DFT results

DFT-PBEsol run on Sr4Zr3O10 member of the Ruddlesden-Popper homologous series, (001) thin film, -2% in-plane biaxial strain, P21/c, ideal Ruddlesden-Popper setting with a ≤ b (remark: not checked against measurements; the Ruddlesden-Popper cell can't hold tilts that may lower it) finished: lattice constant a = 4.018 Å, lattice constant b = 4.018 Å, lattice constant c = 29.520 Å, volume per formula unit = 238.31 Å³, mean bond angle at the anions that join octahedra = 154.8 degrees, largest deviation of a cell angle from 90° = 0.3 degrees